{"compound": "La3 Mn4 Sn4(011) slab", "space_group": "No. 71", "system": "top layer La, then Mn, Sn, Sn and Mn", "method": "r²SCAN", "scalar surface stress ½ Tr f (positive if tensile) [N/m]": 0.4}